Calculated properties

revPBE gives ScInGeSiO₇ (P1, No. 1) (remark: doubtful: it includes the strain energy of another functional's geometry) an energy relative to the composition-weighted average of Sc₂GeSiO₇ and In₂GeSiO₇ in their Cm forms of 0.080 meV atom⁻¹.